Computed values

With HSE06, we obtain for a neutral niobium vacancy in zirconium titanium niobium nitride (ZrTi$_{4}$NbN$_{6}$) (space group P3m1) (48-atom cell) a density of states within about 0.4 eV of the Fermi level of 0.307 states/eV per atom. With r2SCAN, we obtain for magnesium on the silver site in KAgSiF$_{6}$ (space group P312) (1 in 6) a net spin moment of the cell of 1 μB. Calculations on intermetallic VCd$_{3}$Ga$_{3}$ (space group R-3m) with HSE06 yield a volume of 19 Å³ per atom. Calculations on KLi2LuSb2 (space group C2/m) with MS1 yield a hole mass (harmonic mean over directions) of 0.401 m_e. Calculations on a (11-20) slab of rubidium lithium rhodium hydride (Rb$_{2}$LiRhH$_{6}$) (space group P-3m1) (5.9 Å film) with r2SCAN+D3(BJ) yield an electron affinity of 1.0 eV. With PBEsol, we obtain for Ce substituting for Ba in cubic perovskite BaMoO3 (space group Pm-3m) (25% Ce) a density of states within about 0.4 eV of the Fermi level of 0.828 states/eV per atom, a spin polarisation near the Fermi level of 40.92 % and a largest spin moment on one atom of 0.883 μB. Calculations on a neutral gallium vacancy in indium gallium aluminum antimonide (InGaAlSb$_{3}$) (space group Cm) (36-atom cell, from the pure elements) with r2SCAN (remark: doubtful) yield a formation energy of 2.6 eV. With LDA, we obtain for a free-standing 2D crystal of Sn$_{3}$S$_{4}$Se$_{2}$ (space group R3) (1 layer) (remark: doubtful) an electron affinity of 5.4 eV. With HSE06, we obtain for neutral oxygen in an interstitial position in La$_{4}$SbP$_{2}$Se (space group P2/m) (32-atom cell) a density of states within about 0.4 eV of the Fermi level of 0.173 states/eV per atom. With HSE06, we obtain for a free-standing 2D crystal of ordered Zr$_{0.5}$Ti$_{0.5}$S$_{2}$ a calculated widest gap near the Fermi level of 1.305 eV and a calculated gap between filled and empty levels of 1.305 eV. Calculations on a neutral lanthanum vacancy in intermetallic CaLaY$_{2}$Ru (space group P4/mmm) (30-atom cell) with AM05 yield a density of states within about 0.4 eV of the Fermi level of 0.974 states/eV per atom. Calculations on a thin film exposing the (001) face of intermetallic MgYPd (about 13 Å thick (on the ordered crystal's own axes), with La for the outermost Y) with PBEsol yield a work function of 2.8 eV. Calculations on intermetallic Ni$_{5}$PtAl$_{2}$ (space group I4/mmm) with PET-OMat-S (machine-learned potential) yield an elastic Debye temperature of 434.5 K. With r2SCAN, we obtain for hafnium titanium zinc nitride (HfTiZnN) (space group Cmcm) a density of states within about 0.4 eV of the Fermi level of 0.406 states/eV per atom, a shear modulus (Hill average) of 115.4 GPa, a Young's modulus (Hill average) of 282.0 GPa, a Poisson's ratio (Hill average) of 0.222, a longitudinal speed of sound in a polycrystal of 5.893 km/s and a transverse speed of sound in a polycrystal of 3.522 km/s. With LDA, we obtain for VTi$_{3}$C$_{3}$N (11-20) (space group R3m) (7.5 Å film) a work function of 4.1 eV. Calculations on neutral fluorine in an interstitial position in ordered Hf$_{0.5}$Ti$_{0.5}$Se$_{2}$ (space group Imma) (24-atom cell) with HSE06 (remark: doubtful) yield a net spin moment of the cell of 0.250 μB and a largest spin moment on one atom of 0.068 μB. With r2SCAN+SOC, we obtain for cadmium on the tantalum site (4-fold site) in pentatantalum trisilicide (Ta$_{5}$Si$_{3}$) (space group Fmmm) (1 in 20) (remark: doubtful: it includes the strain energy of another functional's geometry) a substitution energy of 3.4 eV. Calculations on PoSe$_{3}$ (space group Im-3m) with r2SCAN yield a density of states within about 0.2 eV of the Fermi level of 0.562 states/eV per atom and a mean Fermi velocity of 13.08 10⁵ m/s. With HISS, we obtain for the (101) surface of SrCo2Sb2 (space group I4/mmm) (12.0 Å film) a calculated band gap of 0.0 eV. Calculations on intermetallic IrRh$_{2}$Pt (110) (space group P4/mmm) (7.6 Å film) with r2SCAN+SOC yield a density of states within about 0.2 eV of the Fermi level of 1.441 states/eV per atom. Calculations on hafnium zirconium oxide (HfZrO) (space group P2/m) with vdW-DF3-opt2 yield a density of states within about 0.4 eV of the Fermi level of 0.323 states/eV per atom. As measured, bulk LaO (NaCl type, Fm-3m) has a band gap of 0 eV (metallic, no gap). With HSE06, we obtain for a (110) slab of lanthanum monoxide (LaO) (space group I-43m) (10.5 Å film) a calculated band gap of 0.0 eV. With r2SCAN, we obtain for a neutral Mg vacancy (site 2 of 3) in Sr2Mg4Sn3Bi (space group P-4m2) (30-atom cell) (remark: doubtful) a density of states within about 0.4 eV of the Fermi level of 0.276 states/eV per atom. Calculations on magnesium rhodium selenide (MgRh$_{4}$Se$_{8}$) (space group F-43m) with r2SCAN yield a calculated band gap of 0.0 eV.